DFT results

Crystal & Symmetry & Case & Method & Result \\
\hline
MgRuGa2 & Cmcm & interstitial H & r2SCAN & binding energy of one added H atom 0.12 eV; volume that one added H atom takes up 2.4 Å³; change of the cell's net moment with one H atom added 0.00 μB \\
Zr₂ZnSb₃ & #115 & (001) surface plane & r2SCAN & surface energy 0.67 J/m² \\